DFT results

Within r2SCAN on HSE06 geometries, Al incorporated on the Si sublattice next to F incorporated on the O sublattice in zircon-type HfSiO$_{4}$ (charge -1, spin 1/2, about Cs symmetry, nucleus: Si with 4 O at 1.60 to 1.63 Å, 3.6 Å from the atom with the most spin) (remark: this charge is never the stable one) is found to have a ∫(ρ↑ − ρ↓) dV over the atom's Voronoi cell of 0.010 electrons.
Within r2SCAN on HSE06 geometries, a Ga substitutional next to a Ni interstitial defect in c-Si (charge 0, spin 1/2, about Cs symmetry, nucleus: Si with 4 Si at 2.34 to 2.36 Å, 4.47 Å from the atom with the most spin, mean of 2 alike) is found to have a ∫(ρ↑ − ρ↓) dV over the atom's Voronoi cell of 0.019 electrons.
P incorporated on the Si sublattice next to Ti incorporated on the Si sublattice in 4H-SiC (4H polytype, charge 0, spin 1/2, on the quasi-cubic site of Si and the quasi-cubic site of Si, about C1 symmetry, nucleus: Si with 4 C at 1.87 to 1.90 Å, 3.03 Å from the atom with the most spin) was studied in r2SCAN on HSE06 geometries, where its ∫(ρ↑ − ρ↓) dV over the atom's Voronoi cell equals 0.014 electrons.
Within PBEsol on HSE06 geometries, La on Zr's site next to a vacancy of O in monoclinic ZrO2 (P21/c) (charge -2, spin 1/2, on the O site with 3 Zr at a mean 2.09 Å, about C1 symmetry, nucleus: Zr with 7 O at 2.11 to 2.26 Å, 3.27 Å from the atom with the most spin) is found to have a ∫(ρ↑ − ρ↓) dV over the atom's Voronoi cell of 0.118 electrons.
Within DD-PBE0 on HSE06 geometries, Ti on Hf's site next to interstitial H in HfZrO4 (Pc) (polar orthorhombic phase, Hf and Zr in alternate (001) planes, charge 0, spin 1/2, about C1 symmetry, nucleus: Hf with 7 O at 2.02 to 2.26 Å, 3.99 Å from the atom with the most spin) is found to have a ∫(ρ↑ − ρ↓) dV over the atom's Voronoi cell of 0.001 electrons.
Within DD-PBE0 on HSE06 geometries, Sn incorporated on the Hf sublattice next to Ti incorporated on the Hf sublattice in m-HfO$_{2}$ (charge +1, spin 1/2, about C1 symmetry, nucleus: Sn with 7 O at 2.03 to 2.37 Å, part of the defect, 2.27 Å from the atom with the most spin) is found to have a ∫(ρ↑ − ρ↓) dV over the atom's Voronoi cell of -0.004 electrons.
Within PBEsol on HSE06 geometries, interstitial Pt in zinc-blende GaAs (F-43m) (charge +1, spin 1/2, about C1 symmetry, nucleus: Pt with 3 As at 2.36 to 2.62 Å and 3 Ga at 2.43 to 2.73 Å, part of the defect, 2.36 Å from the atom with the most spin) is found to have a ∫(ρ↑ − ρ↓) dV over the atom's Voronoi cell of 0.118 electrons.
Within r2SCAN on HSE06 geometries, Mg incorporated on the Ti sublattice next to Mg incorporated on the Ti sublattice in rutile TiO$_{2}$ (No. 136) (charge -1, spin 1/2, about C1 symmetry, nucleus: O with 1 O at 1.32 Å, 1 Mg at 2.07 Å and 1 Ti at 2.16 Å, with the most spin) (remark: this charge is never the stable one) is found to have a ∫(ρ↑ − ρ↓) dV over the atom's Voronoi cell of 0.451 electrons.
O incorporated on the P sublattice next to S incorporated on the P sublattice in zinc-blende InP (charge +1, spin 1/2, about Cs symmetry, nucleus: In with 1 O at 2.31 Å, 2 P at 2.58 Å and 1 S at 2.72 Å, with the most spin) was studied in PBEsol on HSE06 geometries (remark: this charge is never the stable one), where its ∫(ρ↑ − ρ↓) dV over the atom's Voronoi cell equals 0.125 electrons.
Y incorporated on the Si sublattice in zinc-blende Si$_{0.5}$Ge$_{0.5}$ (an ordered alloy, charge 0, spin 1/2, about Cs symmetry, nucleus: Si with 4 Ge at 2.38 to 2.41 Å, 5.28 Å from the atom with the most spin, mean of 2 alike) was studied in r2SCAN on HSE06 geometries (remark: sensitive to the k-mesh), where its ∫(ρ↑ − ρ↓) dV over the atom's Voronoi cell equals 0.006 electrons.
Within DD-PBE0 on HSE06 geometries, Ga incorporated on the Al sublattice next to Zr incorporated on the Al sublattice in wurtzite AlN (charge 0, spin 1/2, about Cs symmetry, nucleus: Zr with 5 N at 2.06 to 2.72 Å, part of the defect and with the most spin) is found to have a ∫(ρ↑ − ρ↓) dV over the atom's Voronoi cell of 0.599 electrons.
Within r2SCAN on HSE06 geometries, Cl incorporated on the O sublattice next to Fe incorporated on the Ga sublattice in beta-Ga$_{2}$O$_{3}$ (charge +1, spin 5/2, on the O site with 3 Ga at a mean 1.91 Å and the Ga site with 6 O at a mean 2.00 Å, about C1 symmetry, nucleus: Fe with 5 O at 1.93 to 2.13 Å and 1 Cl at 2.40 Å, part of the defect and with the most spin) is found to have a ∫(ρ↑ − ρ↓) dV over the atom's Voronoi cell of 4.160 electrons.
Within DD-PBE0 on HSE06 geometries, P on Si's site next to a vacancy of O in ZrSiO4 (I41/amd) (charge 0, spin 1/2, about Cs symmetry, nucleus: Si with 4 O at 1.62 to 1.63 Å, 7.3 Å from the atom with the most spin) is found to have a ∫(ρ↑ − ρ↓) dV over the atom's Voronoi cell of 0.002 electrons.
Zn on Sn's site in rutile SnO2 (P42/mnm) (charge -1, spin 1/2, about Cs symmetry, nucleus: Sn with 6 O at 1.99 to 2.16 Å, 2.16 Å from the atom with the most spin) was studied in PBEsol on HSE06 geometries, where its ∫(ρ↑ − ρ↓) dV over the atom's Voronoi cell equals -0.006 electrons.
Within HSE06, Cd on Ga's site next to In on Ga's site in wurtzite GaN (P63mc) (charge +1, spin 1, about C1 symmetry, nucleus: Ga with 4 N at 1.93 to 1.94 Å, 3.89 Å from the atom with the most spin) is found to have a ∫(ρ↑ − ρ↓) dV over the atom's Voronoi cell of -0.007 electrons, a l = 0 projected spin population in the atom's PAW sphere of -0.005 electrons, a p-orbital spin population in the atom's PAW sphere of -0.008 electrons and an integrated d spin density inside the atomic PAW sphere of 0.008 electrons.
Within r2SCAN on HSE06 geometries, Fe incorporated on the La sublattice in hexagonal La$_{2}$O$_{3}$ (charge 0, spin 5/2, about C3v symmetry, nucleus: La with 7 O at 2.37 to 2.77 Å, 3.93 Å from the atom with the most spin, mean of 6 alike) is found to have a ∫(ρ↑ − ρ↓) dV over the atom's Voronoi cell of 0.006 electrons.